DFT-PBEsol run on NiCoRuSi2 (Pmma) finished: near-Fermi-level density of states (DOS, window half-width ≈ 0.4 eV) = 0.603 states/eV per atom
DFT (r2SCAN) run on AgCuGa4 (P4/mmm), Zn_Ag center, 1 in 4 finished: near-Fermi-level density of states (DOS, window half-width ≈ 0.4 eV) = 0.280 states/eV per atom